Calculated properties

low-density a-InGaZnO₄ model with ρ = 4.75 g·cm⁻³, Zn atom (bonded to 4 O; 1.97 Å from the defect) at an O vacancy (charge +2; the missing O was bonded to 1 In, 1 Ga and 1 Zn; nearest metals Zn at 2.0 Å, In at 2.3 Å, Ga at 2.9 Å, Zn at 3.2 Å and Ga at 3.3 Å) by LAK on r²SCAN geometries (remark: such values missed their lab check; a learned potential made the glass) => ⁶⁷Zn quadrupolar coupling constant C_Q 26.8 MHz